Simulation summary

Compound	Space group	Method	Mean density of states in a window of roughly ±0.2 eV centred on E$_{F}$ [states/eV per atom]
HfSiTe (hafnium silicon telluride)	P4/nmm, no. 129	PBEsol	0.201